Simulation summary

| formula | symmetry | functional | result |
|---|---|---|---|
| Sr3Fe2O5Cl2 | I4/mmm | r2SCAN+U | rms displacement along one axis at 298 K (Sr) 0.095 Å; rms displacement along one axis at 298 K (Fe) 0.071 Å; rms displacement along one axis at 298 K (O) 0.100 Å; rms displacement along one axis at 298 K (Cl) 0.103 Å |
| ZnSr<sub>2</sub>PN | #11 | r²SCAN | rms displacement along one axis at 298 K (Sr) 0.091 Å; rms displacement along one axis at 298 K (Zn) 0.090 Å; rms displacement along one axis at 298 K (P) 0.094 Å; rms displacement along one axis at 298 K (N) 0.092 Å |